Calculated properties

crystal; symmetry; case; functional; result
ordered CdTe0.5Se0.5; P-4m2, No. 115; -; r2SCAN with spin-orbit coupling; "split-off energy of the valence edge in r2SCAN 0.625 eV; spin splitting at the valence edge in r2SCAN 0.000 meV; linear coefficient of the valence edge's spin splitting in r2SCAN 0.01 eV Å; share of Rashba's pattern in the valence edge's spins in r2SCAN 0.00 %; spin splitting at the conduction edge in r2SCAN 0.000 meV"
AlGeO3; P-31m, No. 162; carriers: both; HSE06 with spin-orbit coupling where it matters, averaged at 300 K, over all directions; mean hole mass in HSE06 0.70 mₑ
Mg2HgZn2Se5; I-4m2, No. 119; temperature: 300; Boltzmann equation in the hybrid HSE06; "mean lattice thermal conductivity at 300 K by the Boltzmann equation in HSE06 3.47 W/(m K); lattice thermal conductivity in its worst direction at 300 K by the Boltzmann equation in HSE06 1.97 W/(m K); ratio of the best direction's lattice thermal conductivity to the worst's at 300 K by the Boltzmann equation in HSE06 2.15; mean width of the phonons, as a share of their frequency, at 300 K by the Boltzmann equation in HSE06 2.08 %; share of the lattice thermal conductivity that is tunnelling between modes at 300 K by the Boltzmann equation in HSE06 3.21 %"
MgAl3GeN5; P21, No. 4; -; r2SCAN; volume 10.9 Å³ per atom
CuMnO3; P-1, No. 2; -; r2SCAN+U; "shear modulus 80 GPa; Young's modulus 209 GPa"
LaMn2ThTe8; P4mm; wavelength: 633, thickness: 10; r2SCAN+rVV10; "yellowness b* -11; chroma C* 11; share of sunlight that a flat surface absorbs 55 %; transmittance of daylight through a film 10 nm thick 63 %; width of the hyperbolic range of photon energy 1.31 eV; contrast of the reflectance between polarisations at 633 nm 6 points"
CaGe4Se5 (101) surface; P1, No. 1; -; r2SCAN+rVV10; surface energy 0.42 J/m²
Tm5As2S4; P2/m; -; r2SCAN; bulk modulus 75 GPa